| crystal | space group | method | result |
|---|---|---|---|
| SmPtAs | P63/mmc | r²SCAN | imaginary dielectric function ε2 (interband only) at 3 eV 11; imaginary dielectric function ε2 (interband only) at 5 eV 9.8 |
| Zr3AsN | Cmcm | r²SCAN | imaginary dielectric function ε2 (interband only) at 0.5 eV 50; imaginary dielectric function ε2 (interband only) at 0.75 eV 45; imaginary dielectric function ε2 (interband only) at 1 eV 40; imaginary dielectric function ε2 (interband only) at 1.25 eV 30; imaginary dielectric function ε2 (interband only) at 1.5 eV 26; imaginary dielectric function ε2 (interband only) at 2 eV 20 |
| TiCu4ZnAl2 | I41/amd | r²SCAN | imaginary dielectric function ε2 (interband only) at 0.5 eV 58; imaginary dielectric function ε2 (interband only) at 0.75 eV 49; imaginary dielectric function ε2 (interband only) at 1 eV 46; imaginary dielectric function ε2 (interband only) at 1.25 eV 39; imaginary dielectric function ε2 (interband only) at 1.5 eV 27; imaginary dielectric function ε2 (interband only) at 2 eV 22 |
| Mn-Rh-Al compound MnRhAl2 | P4/mmm | r²SCAN | imaginary dielectric function ε2 (interband only) at 0.5 eV 25; imaginary dielectric function ε2 (interband only) at 0.75 eV 24; imaginary dielectric function ε2 (interband only) at 1 eV 22; imaginary dielectric function ε2 (interband only) at 1.25 eV 19; imaginary dielectric function ε2 (interband only) at 1.5 eV 17; imaginary dielectric function ε2 (interband only) at 2 eV 14 |
| Pd4Cu2Au3 | C2/m | r²SCAN | imaginary dielectric function ε2 (interband only) at 0.5 eV 47; imaginary dielectric function ε2 (interband only) at 0.75 eV 47; imaginary dielectric function ε2 (interband only) at 1 eV 36; imaginary dielectric function ε2 (interband only) at 1.25 eV 28; imaginary dielectric function ε2 (interband only) at 1.5 eV 23; imaginary dielectric function ε2 (interband only) at 2 eV 16 |
| Mg-Zn compound Mg7Zn2 | P-3m1 | r²SCAN | imaginary dielectric function ε2 (interband only) at 0.5 eV 130; imaginary dielectric function ε2 (interband only) at 0.75 eV 110; imaginary dielectric function ε2 (interband only) at 1 eV 87; imaginary dielectric function ε2 (interband only) at 1.25 eV 41; imaginary dielectric function ε2 (interband only) at 1.5 eV 28; imaginary dielectric function ε2 (interband only) at 2 eV 13 |
| scandium iridium silicide Sc2Ir3Si4 | Cmce | r²SCAN | imaginary dielectric function ε2 (interband only) at 0.5 eV 43; imaginary dielectric function ε2 (interband only) at 0.75 eV 37; imaginary dielectric function ε2 (interband only) at 1 eV 33; imaginary dielectric function ε2 (interband only) at 1.25 eV 27; imaginary dielectric function ε2 (interband only) at 1.5 eV 21; imaginary dielectric function ε2 (interband only) at 2 eV 14 |
| LaPd2GeP | I4mm | r²SCAN | imaginary dielectric function ε2 (interband only) at 3 eV 9.0; imaginary dielectric function ε2 (interband only) at 5 eV 8.0 |
| Ni4AlSi | Pmc21 | r²SCAN | imaginary dielectric function ε2 (interband only) at 0.5 eV 67; imaginary dielectric function ε2 (interband only) at 0.75 eV 88; imaginary dielectric function ε2 (interband only) at 1 eV 50; imaginary dielectric function ε2 (interband only) at 1.25 eV 32; imaginary dielectric function ε2 (interband only) at 1.5 eV 24; imaginary dielectric function ε2 (interband only) at 2 eV 17 |
| cerium cobalt germanide CeCoGe3 | I4mm | r²SCAN | imaginary dielectric function ε2 (interband only) at 0.5 eV 54; imaginary dielectric function ε2 (interband only) at 0.75 eV 39; imaginary dielectric function ε2 (interband only) at 1 eV 31; imaginary dielectric function ε2 (interband only) at 1.25 eV 31; imaginary dielectric function ε2 (interband only) at 1.5 eV 33; imaginary dielectric function ε2 (interband only) at 2 eV 27 |
| Sr3PtIn | C2/m | r²SCAN | imaginary dielectric function ε2 (interband only) at 3 eV 5.2; imaginary dielectric function ε2 (interband only) at 5 eV 3.6 |
| zirconium rhodium silicide Zr3Rh2Si3 | Cmcm | r²SCAN | imaginary dielectric function ε2 (interband only) at 3 eV 15; imaginary dielectric function ε2 (interband only) at 5 eV 10 |
| Ca2CuGe3 | P6/mmm | r²SCAN | imaginary dielectric function ε2 (interband only) at 3 eV 14; imaginary dielectric function ε2 (interband only) at 5 eV 7.1 |
| platinum silver boride Pt2AgB | Cmcm | r²SCAN | imaginary dielectric function ε2 (interband only) at 3 eV 13; imaginary dielectric function ε2 (interband only) at 5 eV 5.5 |
| NbRh6Sn | P4/mmm | r²SCAN | imaginary dielectric function ε2 (interband only) at 3 eV 22; imaginary dielectric function ε2 (interband only) at 5 eV 7.3 |
| calcium arsenide CaAs2 | Pnma | r²SCAN | imaginary dielectric function ε2 (interband only) at 0.5 eV 7.1; imaginary dielectric function ε2 (interband only) at 0.75 eV 6.7; imaginary dielectric function ε2 (interband only) at 1 eV 8.5; imaginary dielectric function ε2 (interband only) at 1.25 eV 6.8; imaginary dielectric function ε2 (interband only) at 1.5 eV 7.5; imaginary dielectric function ε2 (interband only) at 2 eV 9.6 |